Computed values

[r2SCAN+rVV10 shifted to the HSE06 gap] monoclinic RbBiSnS3 (P21/m): long-wavelength limit of the optical refractive index n∞ = 2.70, high-frequency dielectric constant = 7.29, real part of the complex refractive index at 589 nm = 3.06, Δn (long-wavelength limit) = 0.139, birefringence at a wavelength of 589 nm = 0.187, photon energy hν at the 1 per micron onset of direct absorption = 2.22 eV
[r2SCAN+rVV10 shifted to the HSE06 gap] KAgThCl6 (P-31c): long-wavelength limit of the optical refractive index n∞ = 1.70, high-frequency dielectric constant = 2.88, real part of the complex refractive index at 589 nm = 1.72, Δn (long-wavelength limit) = 0.018, birefringence at a wavelength of 589 nm = 0.021, Abbe's number = 41